Simulation summary

With DFT-LDA, we obtain for Mg<sub>3</sub>BeP<sub>2</sub>N<sub>6</sub> (P1, no. 1) an electron effective mass m* of 0.57 m_e.

Calculations on La2Hf2O7 (C2/m) with DFT (r2SCAN) yield an electron effective mass m* of 0.53 m_e.

With mBEEF, we obtain for Al<sub>5</sub>P<sub>2</sub>AsN<sub>2</sub> (I-4m2, no. 119) an electron effective mass m* of 0.36 m_e.

Calculations on CdGaAsS (R3m, no. 160) with TASK yield an electron effective mass m* of 0.10 m_e.

With AK13, we obtain for HfPd2O6 (P-31m) (remark: doubtful) an electron effective mass m* of 0.70 m_e.

Calculations on Sr2AsCl (R-3m) with DFT (PBEsol) yield an electron effective mass m* of 0.43 m_e.

Calculations on Ga<sub>4</sub>Al<sub>2</sub>BAs<sub>7</sub> (R3m, no. 160) with DFT (r2SCAN) (remark: doubtful: the gap is so narrow that the bands may be inverted) yield an electron effective mass m* of 0.10 m_e.

Calculations on Cs<sub>2</sub>ZnSnCl<sub>6</sub> (Fm-3m, no. 225) with DFT (r2SCAN) yield an electron effective mass m* of 0.33 m_e.

With DFT (r2SCAN), we obtain for Cs2K2OI2 (I4/mmm) an electron effective mass m* of 0.36 m_e.

Calculations on CuAu-ordered silver indium diselenide with HISS yield an electron effective mass m* of 0.12 m_e.

With DFT (r2SCAN), we obtain for ordered Ca<sub>2</sub>Mg<sub>0.5</sub>Zn<sub>0.5</sub>O<sub>3</sub> (C2/m, no. 12) an electron effective mass m* of 0.43 m_e.

Calculations on Ga<sub>5</sub>Sb<sub>3</sub>Se<sub>3</sub> (Pmm2, no. 25) with r2SCAN-L (remark: doubtful) yield an electron effective mass m* of 0.09 m_e.

Calculations on ordered PbGe<sub>0.5</sub>Si<sub>0.5</sub>O<sub>4</sub> (C2/m, no. 12) with DFT (r2SCAN) yield an electron effective mass m* of 0.15 m_e.

Calculations on Rb<sub>3</sub>SeO<sub>4</sub>F (P-43m, no. 215) with DFT (r2SCAN) yield an electron effective mass m* of 0.56 m_e.

With hybrid DFT (HSE06), we obtain for RbScC<sub>2</sub>O<sub>6</sub> (R-3, no. 148) an electron effective mass m* of 1.13 m_e.

With WC, we obtain for Rb<sub>5</sub>AuO<sub>2</sub>Te (P4/mmm, no. 123) an electron effective mass m* of 0.52 m_e.

Calculations on ordered InSi<sub>0.5</sub>Ge<sub>0.5</sub>S<sub>3</sub> (Cm, no. 8) with HSE06+D3(BJ) yield an electron effective mass m* of 0.40 m_e.

With DFT-LDA, we obtain for SnBiO2Br (I4mm) an electron effective mass m* of 0.24 m_e.

Calculations on AgBTe<sub>2</sub> (I-42d, no. 122) with DFT (PBEsol) yield an electron effective mass m* of 0.40 m_e.

Calculations on Cl6In2LaNa (R3, rhombohedral) with LAK (remark: doubtful) yield an electron effective mass m* of 1.22 m_e.

Calculations on SnPtSe<sub>4</sub> (Imma, no. 74) with DFT (PBEsol) (remark: doubtful: the gap is so narrow that the bands may be inverted) yield an electron effective mass m* of 0.33 m_e.

Calculations on ordered Mg<sub>0.5</sub>Hg<sub>0.5</sub>S (Pmn2<sub>1</sub>, no. 31) with DFT (PBEsol) yield an electron effective mass m* of 0.17 m_e.

Calculations on LaAlB<sub>2</sub>O<sub>6</sub> (R-3, no. 148) with r2SCAN+D3(BJ)-ATM (remark: doubtful) yield an electron effective mass m* of 3.69 m_e.

With DFT (r2SCAN), we obtain for Na<sub>2</sub>N<sub>3</sub>Br (P4/mbm, no. 127) an electron effective mass m* of 0.59 m_e.